Computed values

[rev-vdW-DF2] SiH2F adsorbed on Ti5Si3(0001) exposing both Si and Ti atoms (remark: the program warned about an electronic state): minimum adsorbate–surface Si–Ti distance = 2.50 angstrom, minimum adsorbate–surface H–Ti distance = 1.98 angstrom, d(F–Si) in the adsorbate = 1.62 angstrom, d(Si–H) in the adsorbate = 1.59 angstrom
[rev-vdW-DF2] SiHCl2(ads) on Si-terminated TiSi2(111), C54 phase: minimum adsorbate–surface Si–Ti distance = 2.63 angstrom, largest Cl-Si bond length inside the adsorbate = 2.14 angstrom, d(Si–H) in the adsorbate = 1.50 angstrom